At the GGA-PBEsol level, Nb$_{2}$WTa$_{5}$ (Imm2) shows a mean atomic volume of 17.3 A^3/atom.